According to HSE06 on r2SCAN geometries, an In atom (neighbours O at 2.05, 2.11, 2.15, 2.17 and 2.20 Å; nearest metal Zn at 3.01 Å; 2.26 Å from the defect) at an O vacancy (charge +2; the missing O was bonded to 2 In, 1 Ga and 1 Zn; nearest metals In at 2.3 Å, In at 2.3 Å, Zn at 2.5 Å, Ga at 2.9 Å and Ga at 3.2 Å) in amorphous InGaZnO4 (remark: such values missed their lab check, which had only other elements; a learned potential made the glass) has a quadrupole coupling C_Q of ¹¹⁵In of 345 MHz and a field-gradient asymmetry η of 0.60.